Compound, Symmetry, Theory, Calculated energy band gap [eV], experimental value
rhabdophane-type LaPO₄, -, HSE06 hybrid DFT, 7.04, LaPO4 (P21/c): band gap 8.7 eV
CsHBr₂, "Immm, orthorhombic", r2SCAN+rVV10, 5.05, -
Li₆Mg₅In₄Cl₂₀, "I4/mmm, tetragonal", HSE06 hybrid DFT, 4.49, -
Hf₂Ir₂GeSe, "P4̄m2, tetragonal", HSE06 hybrid DFT, 0.00, -
Ti2RhB2, Pbam, r2SCAN meta-GGA, 0.00, -
Sn₂TeCl₂, "R3̄m, rhombohedral", DD-r2SCANH with spin-orbit coupling, 1.88, -
Ba3Nb6Si4O26, P31m, PBE0, 5.28, -
chalcopyrite AgFeSe₂, "I4̄2d, tetragonal", HSE06 hybrid DFT, 1.66, band gap 0.23 eV (chalcopyrite)
KHgCl, "P4/nmm, tetragonal", r2SCAN+rVV10, 0.00, -
GaGe₂P, "R3m, rhombohedral", an optimally tuned hybrid with spin-orbit coupling, 1.09, -
MgZrNi₂Bi₂, "P4̄m2, tetragonal", r2SCAN+rVV10, 0.00, -
Zr₃Te₄, "P2/m, monoclinic", r2SCAN+D4, 0.00, -
bcc Zr, -, r2SCAN meta-GGA, 0.00, "band gap 0 eV (β (bcc), metallic, no gap)"
tetragonal TlInTe₂, -, r2SCAN+rVV10, 0.71, band gap 0.86 eV (indirect)
Hf2TiSb, Cmcm, r2SCAN meta-GGA, 0.00, -
Cu₂Ga₂Se₃S, "Pm, monoclinic", HSE06 hybrid DFT, 1.17, "CuGaS0.5Se1.5 (alloy, I-42d): optical gap 1.67 eV (absorption)"
ZnBe(SeCN)₄, "I4̄, tetragonal", DD-RSH-CAM with spin-orbit coupling, 6.02, -
Li₂CaMgCl₆, "C2/m, monoclinic", r2SCAN meta-GGA, 6.38, -
GeP₄Br₄, "F4̄3m, cubic", r2SCAN meta-GGA, 1.74, -
PtSnSe, "R3, rhombohedral", HSE06 hybrid DFT, 0.87, -
NaTe, "Cmcm, orthorhombic", HSE06 hybrid DFT, 1.83, -
Cs₂BaCeO₄, "I4̄, tetragonal", r2SCAN meta-GGA, 2.34, -
Au₃HgBi₂, "R3̄m, rhombohedral", r2SCAN meta-GGA, 0.00, -
SrZnOSe, P63mc, HSE06 hybrid DFT, 3.19, -
Ti₂Ir₂ZnSn₂, "R3m, rhombohedral", HSE06 hybrid DFT, 1.09, -
CsSb(CO3)F2, P1, GW (G0W0@r2SCAN), 7.21, -
NaLi₂H₃, "Immm, orthorhombic", r2SCANh, 3.62, -
LiCu2TaO4, C2/c, r2SCAN meta-GGA, 2.19, -
PdAsP, "C2, monoclinic", r2SCAN+rVV10, 0.61, "PdAsP (phase not stated): band gap 0.45 eV (ceramic, thermal gap, from data above 550 K, resistivity vs temperature)"
Zr₂Pd₂InSb, "I4̄2d, tetragonal", HSE06 hybrid DFT, 0.66, -
Na2MgSiS4, C2, HSE06 hybrid DFT, 4.50, -
PbGaBr₃, "R3c, rhombohedral", HSE06 hybrid DFT, 3.00, -